MACE-MPA-0 (machine-learned potential) gives ZnHgSSe (space group Pmm2) (-3% biaxial strain in the (001) plane) an energy relative to the unstrained cell of 7.826 meV/atom and a mean in-plane stress, positive in tension of -1.714 GPa.
MACE-MPA-0 (machine-learned potential) predicts that Mg2Cd6S3Se5 (space group Cm) (+2% biaxial strain in the (001) plane, other dimensions held) has an energy relative to the unstrained cell of 6.533 meV/atom and a mean in-plane stress, positive in tension of 1.800 GPa.
LDA predicts that Ni₆GaSn (space group P-6m2) ((0001) biaxial strain, ε∥ = +3.6%, ε⊥ = 0) has an energy relative to the unstrained cell of 38.72 meV/atom and a mean in-plane stress, positive in tension of 14.03 GPa.
GFN1-xTB (tight binding) predicts that wurtzite GaN (space group P63mc) (-0.75% biaxial strain in the (0001) plane) has an energy relative to the unstrained cell of 0.992 meV/atom and a mean in-plane stress, positive in tension of -1.650 GPa.
PET-OMat-S (machine-learned potential) predicts that CaCu5-type YCo₅ (under biaxial strain of +1.5% in the (0001) plane) has an energy relative to the unstrained cell of 3.810 meV/atom and a mean in-plane stress, positive in tension of 2.836 GPa.
SevenNet-0 (machine-learned potential) gives cubic Laves phase HfV₂ (under biaxial strain of -1% in the (001) plane) an energy relative to the unstrained cell of 0.799 meV/atom and a mean in-plane stress, positive in tension of -0.762 GPa.
PET-OMAD-S+D3(BJ) (machine-learned potential) predicts that ordered In₀.₂₅Ga₀.₂₅Al₀.₅Sb (space group P-4m2) (uniaxial strain ε = +1% along [110]) has an energy relative to the unstrained cell of 0.409 meV/atom and a uniaxial stress, positive in tension of 0.448 GPa.
MACE-MPA-0 (machine-learned potential) predicts that ordered Mg₀.₅Zn₀.₅O (space group R-3m) (+2.4% [0001] uniaxial strain, lateral dimensions fixed) has an energy relative to the unstrained cell of 5.191 meV/atom and a uniaxial stress, positive in tension of 6.895 GPa.
PET-OMAD-S (machine-learned potential) gives Sn₂Si₃CGe₄ (space group R3m) (under biaxial strain of -1.5% in the (0001) plane) an energy relative to the unstrained cell of 4.648 meV/atom and a mean in-plane stress, positive in tension of -2.379 GPa.
PBE predicts that ordered AlP₀.₅As₀.₅ (space group P3m1) (under biaxial strain of +2% in the (0001) plane) has an energy relative to the unstrained cell of 8.941 meV/atom and a mean in-plane stress, positive in tension of 3.178 GPa.
PET-MAD-S 1.6 (machine-learned potential) gives Cu₃Ni (space group I4/mmm) (+2% [100] uniaxial strain, lateral dimensions fixed) an energy relative to the unstrained cell of 2.771 meV/atom and a uniaxial stress, positive in tension of 3.909 GPa.
PBE gives Tl₃Mg (space group P6₃/mmc) (uniaxial strain ε = -1.5% along [11-20]) an energy relative to the unstrained cell of 1.083 meV/atom and a uniaxial stress, positive in tension of -0.195 GPa.
MACE-MPA-0 (machine-learned potential) predicts that Sr₅Sb₃O₁₂ (space group P-1) (uniaxial strain ε = -0.8% along [010]) has an energy relative to the unstrained cell of 0.392 meV/atom and a uniaxial stress, positive in tension of -1.046 GPa.
CHGNet 0.3.0 (machine-learned potential) gives ordered CoGe₀.₅Si₀.₅ (space group P2₁) (uniaxial strain ε = +4.5% along [100]) an energy relative to the unstrained cell of 3.857 meV/atom and a uniaxial stress, positive in tension of 2.030 GPa.
revPBE predicts that RuCo2NiSi8 (space group C2/m) (-0.5% biaxial strain in the (010) plane) has an energy relative to the unstrained cell of 0.328 meV/atom and a mean in-plane stress, positive in tension of -1.136 GPa.
MACE-MPA-0 (machine-learned potential) predicts that a sheet of NiClI (-1.2% biaxial strain in its plane) has an energy relative to the unstrained cell of 1.911 meV/atom and a mean in-plane stress, positive in tension of -0.647 N/m.